compound	case	theory	DOS within ~0.2 eV of EF [states/eV per atom]	average band velocity magnitude at EF [10⁵ m/s]	ΔE vs. the undeformed cell [meV/atom]	mean in-plane stress σ∥ (positive = tensile) [GPa]
Cu3Au-type Pt₃Cd	ε_biax = +0.8% in the (001) plane	GAM	1.044	3.720	0.787	0.990